Computed values

* Pd$_{3}$Pt$_{2}$ in I4/mmm: GGA-PBEsol crystallographic density D$_{x}$ 16.03 g/cm3, formation energy ΔE$_{cp}$ relative to the most competing phases 13 meV atom⁻¹, DOS(E$_{F}$) 2.05 per eV per atom
* Fe$_{2}$BiO in I4$_{1}$/amd: Meep, on r2SCAN extinction ratio of the wire-grid polariser at a wavelength of 365 nm 22.3 dB, transmittance of the wire-grid polariser at a wavelength of 365 nm 68 %
* Fe4Ga in I4/m: r²SCAN largest local moment 2.74 μB, μ_0M_s 1.99 T, Fermi-level spin polarization magnitude 48 %, E(lowest non-FM order) − E(FM) 176 meV per magnetic atom
* Sc$_{5}$AsSe$_{5}$ in C2/m: r2SCAN, for the best-conducting or the mean polarisation lowest plasmon excitation energy (polarization-averaged or polarized along the best-conducting direction) 1.31 eV
* BaDy$_{2}$PdO$_{5}$ in P4/mbm: Boltzmann equation in r2SCAN proportion of κ$_{L}$ due to wave-like phonon tunnelling at 300 K (Boltzmann equation, r2SCAN) 14.22 %, ratio of maximum to minimum directional lattice thermal conductivity at 300 K from the Boltzmann transport equation with the r2SCAN functional 1.33, smallest principal value of the lattice thermal conductivity tensor at 300 K calculated with the r²SCAN functional 2.90 W m⁻¹ K⁻¹, average relative linewidth ⟨Γ/ω⟩ at 300 K from the r2SCAN phonon Boltzmann equation 3.06 %, direction-averaged lattice contribution to the thermal conductivity at 300 K from Boltzmann transport theory at the r2SCAN level 3.22 W m⁻¹ K⁻¹
* Ag$_{2}$MgSiSeS$_{3}$ in Cm, temperature: 300: HSE06 HSE06 κ$_{ph}$(300 K) along the crystallographic c axis from the Peierls–Boltzmann equation 1.11 W m⁻¹ K⁻¹
* perovskite calcium manganite in Pnma: r2SCAN+U largest local moment 2.53 μB, μ_0M_s 0.00 T, E(lowest non-FM order) − E(FM) -20 meV per magnetic atom; vs measured: ordered moment = 2.75 μB (orthorhombic perovskite, for Mn)
* stillwellite-type PrGeBO$_{5}$ in P3$_{1}$: BSE on r2SCAN linear dichroism in O K-edge XAS 1.31 Mb, energy of the first O K-edge peak below the conduction band minimum (BSE) -0.2 eV
* CdZn$_{4}$Se$_{4}$S in Imm2: r²SCAN crystallographic density D$_{x}$ 5.17 g/cm3, formation energy ΔE$_{cp}$ relative to the most competing phases 13 meV atom⁻¹, cohesion energy 2.85 eV/atom
* Zn2In2S5 in R3m: r2SCAN+rVV10 shear modulus G 24 GPa, Young's modulus E 64 GPa
* cubic Ru2TcGa in Fm-3m, no. 225, (331) slab: r²SCAN vacuum work function 4.60 eV
* ScB$_{3}$O$_{6}$(010) in Ibam: r²SCAN ionisation energy 7.75 eV
* MnBO3 in C2/c: r2SCAN with the gap of HSE06, with independent particles thin-film extinction coefficient (k) at λ = 193 nm 0.85, n$_{film}$(193 nm) 2.20
* YVB$_{4}$(110) in Pbam: r²SCAN surface energy per unit area 2.76 J/m^2
* Th$_{4}$B$_{2}$C$_{4}$O in C2/m: r²SCAN ΔH$_{f}$ -1.04 eV/atom
* Sr$_{3}$Ga$_{2}$O$_{6}$ in I4/mmm: HSE06 calculated smallest direct band-gap energy E$_{g}$,dir 3.57 eV
* Rb$_{2}$LiNbSe$_{4}$ in Fddd: r2SCAN+rVV10 mean atomic volume 31.6 Å³/atom
* Lu2ZrN2 in Immm: r²SCAN shear modulus G 91 GPa, Young's modulus E 226 GPa
* D019 Ti3Ga in P63/mmc: GGA-PBEsol crystallographic density D$_{x}$ 5.63 g/cm3, formation energy ΔE$_{cp}$ relative to the most competing phases -19 meV atom⁻¹, DOS(E$_{F}$) 0.68 per eV per atom
* SrMg$_{2}$F$_{6}$ in P$\bar{3}$1m: r²SCAN crystallographic density D$_{x}$ 3.39 g/cm3, formation energy ΔE$_{cp}$ relative to the most competing phases 21 meV atom⁻¹, cohesion energy 5.11 eV/atom
* BaSi$_{4}$O$_{9}$ in P$\bar{6}$c2: HSE06 calculated smallest direct band-gap energy E$_{g}$,dir 6.40 eV, calculated band gap including spin-orbit coupling 6.19 eV
* NbMoS4 in Pm: optB86b-vdW mean atomic volume 18.4 Å³/atom
* L12 trinickel silicide: phonons alone in r2SCAN, at 300 K electron λ$_{mfp}$ (300 K, r2SCAN) 9.5 nm
* Mg$_{2}$AlCr$_{3}$S$_{8}$ in R$\bar{3}$m, temperature: 300: GGA-PBEsol (remark: without scattering by spins) phonon thermal conductivity κ$_{ph}$ in the best heat-conducting direction at 300 K (Boltzmann transport, PBEsol functional) 15.95 W m⁻¹ K⁻¹, average κ$_{L}$ at 300 K without isotope scattering (PBEsol, phonon BTE) 15.71 W m⁻¹ K⁻¹, a-axis lattice thermal conductivity at 300 K (BTE, PBEsol) 15.95 W m⁻¹ K⁻¹, κ$_{L}$ along b at 300 K (BTE, PBEsol) 15.95 W m⁻¹ K⁻¹, c-axis lattice thermal conductivity at 300 K (BTE, PBEsol) 14.68 W m⁻¹ K⁻¹